Within r2SCAN meta-GGA, PbGe<sub>4</sub> in Imm2 is found to have an energy of formation of 0.13 eV per atom.

Within GGA-PBEsol, CaFe3O5 in Cmcm (remark: doubtful) is found to have an energy of formation of -1.61 eV per atom.

Within r2SCAN meta-GGA, YSc<sub>3</sub>Pt<sub>4</sub>Ag<sub>4</sub> in Cm is found to have an energy of formation of -0.83 eV per atom.

Within SevenNet-0 (machine-learned potential), a 2D sheet of Eu<sub>3</sub>Bi<sub>2</sub>S<sub>4</sub>F<sub>4</sub> in I4/mmm (1 layer) (remark: doubtful: it includes the strain energy of another functional's geometry) is found to have an energy of formation of -2.23 eV per atom.

Within PET-OMAD-S (machine-learned potential), Ba<sub>4</sub>Mg<sub>4</sub>Bi<sub>2</sub>SbAsH<sub>4</sub> in Pm is found to have an energy of formation of -0.72 eV per atom.

Cu4Hg2Ge2Te3S5 in Pm was studied in r2SCAN meta-GGA, where its energy of formation equals -0.25 eV per atom.

TaNbVWTe<sub>8</sub> in Cm was studied in r2SCAN meta-GGA (remark: doubtful: it includes the strain energy of another functional's geometry), where its energy of formation equals -0.35 eV per atom.

A 2D sheet of HfTiSnS₆ in R3, #146 (1 layer) was studied in DFT-LDA (remark: doubtful: it includes the strain energy of another functional's geometry), where its energy of formation equals -1.08 eV per atom.